Formula; Space group; Theory; AMSET-calculated hole mobility μh at 600 K [cm²/Vs]; Maximum p-type power factor at 600 K from AMSET [μW/(cm K²)]; p-type Seebeck coefficient S (10¹⁹ cm⁻³, 600 K, AMSET) [μV/K]; Peak p-type ZT at 600 K with an assumed lattice thermal conductivity; AMSET hole mobility along the second-best axis at 600 K [cm²/Vs]; Intrinsic hole–polar-phonon scattering rate at 600 K [per ps]
CaMg2Bi2; P-3m1, no. 164; AMSET without the carriers' screening of phonons (r²SCAN's bands fitted to HSE06's, with spin-orbit coupling); 68; 13.1; 276; 0.47; 52; 82.7